Simulation summary

compound; space group; system; functional; remark; net magnetic moment μ [μ_B/atom]
CoNi4Cu5(100) surface; C2/m, no. 12; 6.2 Å slab; WC; -; 0.39
Sc4FeRh3(100) surface; I4/mmm, no. 139; 11.2 Å slab; r²SCAN; doubtful: the cell isn't fully relaxed; 0.20
Co3Ag2Cu2; R3m, no. 160; -; GGA-PBEsol; -; 0.70
MnAlSi; P4/nmm, no. 129; -; optB86b-vdW+SOC; -; 0.53
Ca6VS4O4; I4/mmm, no. 139; -; SCAN+rVV10; -; 0.07
LaCrF6; Fm-3m; (001) surface, 4.2 Å film; HSE12s; -; 0.38
Cr5Ir(110) surface; P4/mmm, no. 123; 4.0 Å slab; SOGGA; -; 0.00
neptunium trichloride(0001) surface; P6_3/m, no. 176; 4.2 Å slab; HSEsol; -; 1.00
ZrFe4Ge2; P4_2/mnm, no. 136; -; r²SCAN; -; 1.40
Fe2ZnAl(100) surface; I-4m2, no. 119; 7.2 Å slab; DFT-LDA; -; 1.10
TaNbVO6; Cm, no. 8; -; rSCAN; -; 0.33
Mn3Co7(101) surface; P4/mmm, no. 123; 4.8 Å slab; GGA-PBEsol; "not the ground state; doubtful"; 1.21